crystal	symmetry	theory	B_0 [GPa]
cadmium diarsenide	I4_122, #98	r2SCAN+rVV10	48
Ca2MnAl3	P63/mmc	r²SCAN	58